Calculated properties

Q: What does r²SCAN give for the point defect Vac<sub>Tm</sub><sup>×</sup> in TmNiC<sub>2</sub> (Amm2) (Tm-rich growth conditions)?
A: The unrelaxed defect formation energy is 4.18 eV and the change in total magnetic moment excluding 4f moments is 0.0 μ_B.

Q: What does r²SCAN give for the (110) surface of Cu2MgSnSe4 (I-4) (ending in Se over CuSn, from the bulk band edges)?
A: The electron affinity is 4.98 eV.